According to LAK on r2SCAN geometries, an O atom (bonded to 3 Ga at 1.83 to 1.98 Å) (the lower in coupling of 2 such) in amorphous Ga₂O₃ (a-Ga₂O₃) (defect-free quenched configuration #8) (remark: such values missed their lab check; a learned potential made the glass) has a quadrupole coupling C_Q of ¹⁷O of 3.99 MHz.

According to LAK on r2SCAN geometries, a Zn atom (bonded to 4 O; 3.88 Å from the defect) at interstitial H (charge -1; as H on metal; nearest metals Zn at 1.7 Å, In at 2.0 Å, Zn at 2.8 Å, In at 3.3 Å and Zn at 3.4 Å) in a-In–Ga–Zn–O with cation ratio In:Ga:Zn = 1:1:4 (remark: such values missed their lab check; a learned potential made the glass; usually not the lowest form at this charge) has a quadrupole coupling C_Q of ⁶⁷Zn of -28.9 MHz.

According to PBEsol on rescaled r2SCAN geometries, cleavage along the (001) plane of PtSi [Pnma, No. 62] (MnP-type, lattice setting b < a < c, Si outermost on both faces, cleavage between layers 0.98 Å apart, reconstructed cell 5.61 by 7.22 Å) (remark: not checked against measurements; in r2SCAN the structure is unstable, or nearly so, even before it's strained) has a relaxed work of separation (both faces together, for the lowest structure found in r2SCAN) of 3.11 J/m².

At the rev-vdW-DF2 level, an ordered monolayer of the amine C10H6F17N (R-NH2 → RNH2*, R = 1H,1H,2H,2H-perfluorodecyl) on clean rhodium (111) surface (areal density 2.3 nm⁻², 1-molecule supercell) shows a number of gauche bonds in the tails of 0 per cell, a mean number of bonds to the surface of 1 per molecule and a bond length from the molecule's N to the surface's Rh of 2.15 Å.